Calculated properties

At the PBE0-D3(BJ)//ωB97X-D3(BJ) level, the product complex of the gas-phase silylation Mo(N(CH3)2)4 + SiH4 → Mo(N(CH3)2)3(SiH3) + HN(CH3)2 (total electron spin 0) (remark: not checked against measurements) shows an enthalpy minus the summed enthalpies of the isolated reactants, all at 298 K of 22.6 kJ mol⁻¹.
According to optB86b-vdW on r2SCAN geometries, vacancy-mediated migration of ruthenium in Nb2N (P-31m, No. 162) (substituting for Nb, as a complex with a vacant Nb site) (remark: the same calculation in r2SCAN missed its lab check; a structure wasn't relaxed in its final electronic state) has a Q at fixed vacancy concentration of 2.47 eV.
According to HSE06-D3(BJ)//r2SCAN+rVV10, TiBr4 adsorbed on amorphous SiO2 with 4.1×10¹⁴ OH/cm² (1.45 nm² surface unit cell) (remark: not checked against measurements; one patch of a glass that a learned potential made; the reference surface relaxed to a lower form; the slab has a lower form) has a molecular adsorption energy (negative if bound) of -0.87 eV.
At the rev-vdW-DF2 level, the reaction iPr-amd* + O* → CH3CH(CH3)NC(CH3)NC(CH3)CH3* + OH* on Cu(111) (iPr-amd: N,N'-diisopropylacetamidinate) (remark: this method missed its lab check) shows an activation energy Ea (reference: reactants adsorbed separately) of 0.88 eV.
According to r2SCAN meta-GGA, interstitial Au in wurtzite GaN (P63mc) (in its lowest form at each charge) (remark: not checked against measurements) has a lowest principal elastic dipole moment at charge +1 and EF = Ev (positive sign: defect expands the lattice) of 23.5 eV, an intermediate principal component of the defect elastic dipole in charge state +1, Fermi energy at the valence-band maximum, positive for a defect that expands the host of 26.9 eV and a most positive principal value of the elastic dipole tensor for charge state +1, Fermi level pinned at the VBM (positive for an expansive defect) of 36.7 eV.
According to harmonic transition-state theory on r2SCAN+rVV10//rev-vdW-DF2, the surface step Sc(CH3)Cl2* + H* → ScCl2* + CH4* on the Al/Sc-terminated (111) face of Al3Sc (remark: the same calculation in rev-vdW-DF2 missed its lab check on barriers; the saddle is only one stage's, and another may be higher; DFT didn't follow the whole path) has a log10 of the forward rate coefficient in s⁻¹ per surface site at 200 °C, for unit coverages of the reactants of 4.5, a log10 of the forward rate coefficient in s⁻¹ per surface site at 300 °C, for unit coverages of the reactants of 6.1, a log10 of the forward rate coefficient in s⁻¹ per surface site at 400 °C, for unit coverages of the reactants of 7.2 and a common logarithm of the rate constant of the back reaction in s⁻¹ per site, at 300 °C and unit coverages of 6.0.
According to LAK on r2SCAN geometries, an O atom (bonded to 2 In and 2 Zn; 3.48 Å from the defect) at an O vacancy holding one H (charge +1; as H on metal; the missing O was bonded to 3 In and 1 Zn; nearest metals In at 2.0 Å, In at 2.2 Å, Zn at 2.2 Å, In at 2.7 Å and In at 3.5 Å) in amorphous phase of In-Ga-Zn-O with 5:1:3 cation stoichiometry (remark: such values missed their lab check; a learned potential made the glass; the sign means little, as η is near 1) has a C_Q (e²qQ/h) of ¹⁷O of -3.06 MHz.
According to PBEsol on HSE06 geometries, iron at an interstitial site (Fe_i) in diamond cubic Si (Fd-3m, No. 227) (charge 0, spin 1, about Td symmetry, nucleus: Si with 4 Si at 2.35 to 2.36 Å, 4.52 Å from the atom with the most spin, mean of 12 alike) has a spin-up minus spin-down electron count in the atom's Voronoi cell of 0.004 electrons.